Simulation summary

r2SCAN run on Ag2 Ru1 Y5 (Pbam, orthorhombic) finished: L* value = 75, CIELAB red-green coordinate a* = -2, yellowness (b*) = 4, metric chroma C*_ab = 4
r2SCAN run on Ga1 Ir6 Zn5 (Immm, orthorhombic) finished: L* value = 68, CIELAB red-green coordinate a* = -1, yellowness (b*) = -8, metric chroma C*_ab = 8